Compound  System  Functional  Remark  Result
4-layer stack of H-MoTe2 in AbA BcB CaC AbA stacking  stacking listed bottom to top, anions in uppercase, under an out-of-plane electric field D/ε0, positive pointing up, fixed atomic positions  HSE06 on r2SCAN+rVV10 geometries  not checked against measurements  calculated Eg (E_ext = -2 V/nm) 1.137 eV; calculated Eg (E_ext = 0 V/nm) 1.336 eV; calculated Eg (E_ext = 2 V/nm) 0.823 eV
2L In2S3 (α-In2Se3 type, fourfold sides inward, AcBbA BcCaB)  stacking listed bottom to top, anions in uppercase, under an out-of-plane electric field D/ε0, positive pointing up, fixed atomic positions  rev-vdW-DF2  not checked against measurements  calculated Eg (E_ext = -2 V/nm) 0.694 eV; calculated Eg (E_ext = -1 V/nm) 0.799 eV; calculated Eg (E_ext = -0.4 V/nm) 0.859 eV; calculated Eg (E_ext = 0 V/nm) 0.897 eV; calculated Eg (E_ext = 0.4 V/nm) 0.871 eV; calculated Eg (E_ext = 1 V/nm) 0.815 eV
α-In2Se3-type monolayer of Ga2Se3 in its polar form  the polar form is taken with its fourfold metal below and sixfold above, in an applied vertical field D/ε0, positive upward, atoms held fixed  DFT (LDA)  not checked against measurements  calculated Eg (E_ext = -2 V/nm) 1.048 eV; calculated Eg (E_ext = -1 V/nm) 1.023 eV; calculated Eg (E_ext = -0.4 V/nm) 1.008 eV; calculated Eg (E_ext = 0 V/nm) 0.997 eV; calculated Eg (E_ext = 0.4 V/nm) 0.987 eV; calculated Eg (E_ext = 1 V/nm) 0.971 eV